Cl2 Ir1 Te1 (C2/m) | r2SCAN meta-GGA | V/N 23.6 Å³ per atom
Fe2 Sn3 Ti3 (P-62m), Sn-119 Moessbauer spectrometry | r2SCAN meta-GGA | isomer shift (IS) at the Sn site relative to CaSnO3 or SnO2 1.72 mm/s | Mössbauer quadrupole splitting of tin 1.05 mm/s | Vzz(Sn) -11.8 ×10²¹ V/m² | η of the EFG at Sn 0.65
S1 Te1 Th1 (Pnma) | r2SCAN+rVV10 | E above hull 0.0 meV/atom | E_coh per atom 5.95 eV per atom | ρ 8.25 g/cm3 | E_form (SOC) -1.968 eV per atom
Cl6 Fr1 Ta1 (C2/c) | r2SCAN with spin–orbit coupling | Eg (r2SCAN+SOC) 3.10 eV